{"compound": "La₃Ni₂N₃", "space_group": "I4/mmm, No. 139", "system": "(110) facet, spin polarization neglected", "method": "r2SCAN meta-GGA", "surface energy [J/m²]": 0.92}
{"compound": "Cs3RbPb2Ge2", "space_group": "C2", "system": "temperature: 300", "method": "r2SCAN+rVV10", "lattice thermal conductivity in its best direction at 300 K by the Boltzmann equation in r2SCAN [W/(m K)]": 0.20, "mean lattice thermal conductivity with one isotope of each element at 300 K by the Boltzmann equation in r2SCAN [W/(m K)]": 0.18, "share of the heat-carrying phonons' scattering that is by four-phonon collisions at 300 K by the Boltzmann equation in r2SCAN [%]": 18.8, "free path beyond which half of the heat is carried at 300 K by the Boltzmann equation in r2SCAN [nm]": 8.3, "lattice thermal conductivity along a at 300 K by the Boltzmann equation in r2SCAN [W/(m K)]": 0.17, "lattice thermal conductivity along b at 300 K by the Boltzmann equation in r2SCAN [W/(m K)]": 0.18}
{"compound": "Ba₇Cd₂Zn₄Hf₄O₂₁", "space_group": "I4̄m2, No. 119", "method": "DD-RSH-CAM with spin-orbit coupling", "calculated band gap [eV]": 5.49}
{"compound": "VFe₉Co₂Si₄", "space_group": "R3̄m, No. 166", "method": "r2SCAN meta-GGA", "calculated band gap [eV]": 0.00}